DFT results

Q: What does r2SCAN give for YAl₃C₃ [#194]?
A: The bulk modulus B_0 is 168 GPa.

Q: What does r2SCAN give for Sc3V6C8 [P31m]?
A: The bulk modulus B_0 is 219 GPa.

Task: estimate the PBEsol result for AcNi₂As₂ [#62].
Answer: bulk modulus B_0 108 GPa

Task: estimate the r2SCAN result for Co₅Al₃ [#65].
Answer: bulk modulus B_0 190 GPa

Q: What does r2SCAN+U+rVV10 give for CuCrO₄ [#2]?
A: The bulk modulus B_0 is 81 GPa.

Task: estimate the r2SCAN result for Zn3AlAsSe3 [C2221].
Answer: bulk modulus B_0 66 GPa

Q: What does r2SCAN+rVV10 give for ThOTe [#129]?
A: The bulk modulus B_0 is 86 GPa.

Task: estimate the r2SCAN+rVV10 result for LiBa₂ScSi₂ [#115].
Answer: bulk modulus B_0 38 GPa

Task: estimate the r2SCAN+rVV10 result for Mg₃Si₄O₁₀(O₂) [#2].
Answer: bulk modulus B_0 63 GPa

Task: estimate the r2SCAN+rVV10 result for InGaTe2 [Pnma].
Answer: bulk modulus B_0 24 GPa

Q: What does r2SCAN give for NiPtO₂ [#166]?
A: The bulk modulus B_0 is 225 GPa.

Q: What does r2SCAN give for Sc₂SnO [#152]?
A: The bulk modulus B_0 is 85 GPa.

Q: What does r2SCAN give for CaPb2O2Br2 [C2/m]?
A: The bulk modulus B_0 is 23 GPa.

Q: What does r2SCAN give for Co2VN3 [Imm2]?
A: The bulk modulus B_0 is 158 GPa.

Task: estimate the r2SCAN result for Na8SnGe7O12 [R3].
Answer: bulk modulus B_0 42 GPa

Task: estimate the r2SCAN result for MoSeCl [#216].
Answer: bulk modulus B_0 64 GPa

Task: estimate the r2SCAN+rVV10 result for Zr₃TiIn₄Si₆Te₂ [#11].
Answer: bulk modulus B_0 71 GPa

Task: estimate the r2SCAN+U result for PbCu₇W₈O₃₂ [#5].
Answer: bulk modulus B_0 132 GPa

Task: estimate the r2SCAN result for TaW₄C₅ [#194].
Answer: bulk modulus B_0 384 GPa

Task: estimate the r2SCAN+U result for MnFeMoSb₂(PO₄)₆ [#146].
Answer: bulk modulus B_0 69 GPa

Q: What does LDA give for SrZn₃Al₂ [#65]?
A: The bulk modulus B_0 is 71 GPa.

Task: estimate the r2SCAN result for chalcopyrite CuAlTe₂.
Answer: bulk modulus B_0 56 GPa

Task: estimate the r2SCAN+rVV10 result for Th₂Bi [#139].
Answer: bulk modulus B_0 81 GPa

Task: estimate the r2SCAN result for KNbO₂ [#160].
Answer: bulk modulus B_0 151 GPa